Computed values

Crystal & System & Theory & Remark & N$_{contacts}$/A for Zr(film)–O(electrode) [per nm²] & Minimum d(Zr–O) across the interface (film Zr, electrode O) [Å] & Mean separation of film Zr and electrode O atoms in contact across the interface [Å] & N$_{contacts}$/A for Hf(film)–Ru(electrode) [per nm²] & Minimum d(Hf–Ru) across the interface (film Hf, electrode Ru) [Å] & Mean separation of film Hf and electrode Ru atoms in contact across the interface [Å] \\
\hline
(001)-oriented polar orthorhombic Hf$_{0.5}$Zr$_{0.5}$O$_{2}$ (space group Pca2_1) between short-circuited oxygen-terminated RuO$_{2}$(100) electrodes & 8 cation planes thick, ordered alloy, rutile RuO2 strained to fit the film, abrupt single-domain model, polarization counted from cubic fluorite, with 1/2 O added for each outermost cation at its top interface, polarized away from the top interface, at the interface that the polarization points toward & r²SCAN+rVV10 & not checked against measurements; the film became distorted at an interface; the film reconstructed here & 6.3 & 2.04 & 2.23 & 6.3 & 2.69 & 3.23 \\